Computed values

amorphous SiO2 with 4.1 OH per nm², reaction O-[C3H9Si]* + Al(iBu)3 → O-Al(iBu)2* + [C3H9Si]iBu (Al(iBu)3 = triisobutylaluminium) at a full inhibitor layer of (dimethylamino)trimethylsilane (bound by SiMe3(NMe2) + H* → SiC3H9* + C2H7N; 2.8 per nm²), less one molecule per cell,, 1.45 nm² cell, gas at 10 Pa
functional: transition-state theory on rev-vdW-DF2//r²SCAN+rVV10
remark: not checked against measurements; one patch of a glass that a learned potential made; the slab has a lower form; with estimated vibrations
log10 of the rate constant of the reaction from the adsorbed state in s⁻¹ (250 °C): -10.8

pristine Ru(0001), reaction Ru(tmm)(CO)3 → Ru(tmm)(CO)2* + CO* (Ru(tmm)(CO)3 = tricarbonyl(trimethylenemethane)ruthenium) at a full inhibitor layer of FC6H4NH2 (bound by FC6H4NH2 → C6H5NF* + ½ H2; 2.5 per nm²), less one molecule per cell,, 1.57 nm² supercell
functional: rev-vdW-DF2//r²SCAN+rVV10
remark: not checked against measurements
reaction energy (from the separated reactants to the adsorbed products): -2.85 eV

amorphous HfO₂ film surface with an areal OH density of 6.7/nm², reaction O-H* + Hf(NMe2)4 → O-Hf(NMe2)3* + HNMe2 (Hf(NMe2)4 = tetrakis(dimethylamido)hafnium) at a full inhibitor layer of dichlorodimethylsilane (bound by SiMe2Cl2 + H* → SiC2H6Cl* + HCl; 3.3 per nm²), less one molecule per cell,, in-plane cell area 1.19 nm², pressure of the gas 10 Pa
functional: transition-state theory on ωB97M-V//r²SCAN+rVV10
remark: not checked against measurements; one patch of a glass that a learned potential made; the top may be a constrained point on the way into the layer; with estimated vibrations
log10 of the rate constant of the reaction from the adsorbed state in s⁻¹ (250 °C): 5.8
log10 of the reverse rate constant in s⁻¹ (250 °C): 5.6
log10 of the reaction probability per collision (250 °C): -5.9

W(110) with a (2×1) overlayer of 0.5 ML O in threefold hollow sites, reaction [C6H5N]H* + Ru(EtCp)2 → [C6H5N]Ru(EtCp)* + EtCpH (Ru(EtCp)2 = bis(ethylcyclopentadienyl)ruthenium) at a full inhibitor layer of aniline (bound by aniline → C6H6N* + ½ H2; 3.5 per nm²), 1.70 nm² supercell
functional: rev-vdW-DF2//r²SCAN+rVV10
remark: not checked against measurements; from a constrained structure, not a true saddle
transition-state energy (relative to the separated reactants): 5.24 eV
activation barrier (from the adsorbed state): 5.69 eV

β-phase Si₃N₄(0001) covered by 6.0 OH and 6.0 NH per nm², bis(ethylbenzene)molybdenum adsorbed, 1.50 nm² supercell
functional: rev-vdW-DF2//r²SCAN+rVV10
remark: not checked against measurements; the slab has a lower form
molecular adsorption energy (negative if bound): -0.80 eV

bare (100) face of TiN, reaction RuO4 → RuO3* + O* at a full inhibitor layer of acetic acid (bound by AcOH → C2H3O2* + ½ H2; 5.6 per nm²), less one molecule per cell,, 1.78 nm² supercell
functional: r²SCAN+rVV10
remark: an unconfirmed saddle; its electronic state is in doubt
Bader charge of the reacting Ti atom at the transition state: 2.03 e
Bader charge of the reacting Ru atom at the transition state: 1.79 e
Bader charge of the reacting O atom at the transition state: -0.95 e

pristine Cu(111), reaction RuO4 → RuO3* + O* at a full inhibitor layer of 1-octanethiol (bound by OctSH → C8H17S* + ½ H2; 6.1 per nm²), 1.48 nm² supercell
functional: r²SCAN+rVV10
remark: not checked against measurements; from a constrained structure, not a true saddle; the top may be a constrained point on the way into the layer
transition-state energy (relative to the separated reactants): 1.25 eV
shift of the transition-state energy by the inhibitor (inhibited less uninhibited surface, each at its best site): 4.06 eV

amorphous Al₂O₃ film surface with an areal OH density of 7.2/nm², reaction SiMe2Cl2 → SiMe2Cl* + Cl* (with one of the surface's OH pulled off it and onto the Si in the product's settled form, so that the unit has no bond to the surface; SiMe2Cl2 = dichlorodimethylsilane), 1.11 nm² supercell
functional: HSE06-D3(BJ)//r²SCAN+rVV10
remark: not checked against measurements; a product has no bond to the surface, and might desorb; one patch of a glass that a learned potential made; the slab has a lower form
reaction energy (from the separated reactants to the adsorbed products, with the surface annealed): -1.48 eV